DFT results

formula	space group	system	functional	result	measured
Br6Na3Nd	R3	-	r2SCAN+rVV10	compression modulus 21 GPa	-
BaCaCd4	P6/mmm	-	isotropic Eliashberg theory in r2SCAN	r2SCAN superconducting transition temperature from isotropic Eliashberg theory 1.4 K	-
Tb2Mg3Ni2	Cmmm	-	r²SCAN	rigidity modulus 25 GPa; E-modulus 64 GPa	-
AsCdPSi	Cc	-	HSE06 with spin-orbit coupling	calculated band gap 1.77 eV	-
I3La4Sn2	P-3m1	-	vdW-DF-cx	atomic volume 36.9 Å3/atom	-
L12 TaRh3	Pm-3m	(110) surface	r²SCAN	electron work function 4.26 eV	-
CoCuSc2Sn2	P3m1	-	r2SCAN, harmonic	1D u_rms(Sn) at 298 K (r2SCAN) 0.0766 angstrom	-
C4HfTa3	Pm-3m	-	PBEsol	room-temperature resistivity 14.8 micro-ohm cm	-
La3S6Sc	R-3	-	r2SCAN+rVV10	compression modulus 63 GPa	-
MnPd4(010) slab	Cmmm	-	r²SCAN	surface energy 1.58 J/m2	-
Os4PaSc3	P4/mmm	-	r²SCAN	magnetic moment per atom 0.00 μB/atom	-
Bi2CdO2Se2	P-4m2	-	r2SCAN+rVV10	atomic volume 20.6 Å3/atom	-
ilmenite-type LiNbO3	R-3	-	optB86b-vdW	formation enthalpy -2.71 eV atom⁻¹	LiNbO3 (hexagonal, R3c): formation enthalpy -1365.2 kJ/mol (298 K)
Cd2GeP4Sn	I-4	-	r2SCAN+rVV10	largest principal value of the r2SCAN BTE lattice thermal conductivity tensor at 300 K 13.70 W/(m·K)	-
Hg2La	P6/mmm	-	Meep, on r2SCAN+D4	wire grid polarizer contrast ratio at 193 nm 3.9 dB; 193 nm transmittance as a wire-grid polarizer 18 %	-
Ba3LaO4(31-1) slab	C2/m	-	r2SCAN+rVV10	surface energy 0.59 J/m2	-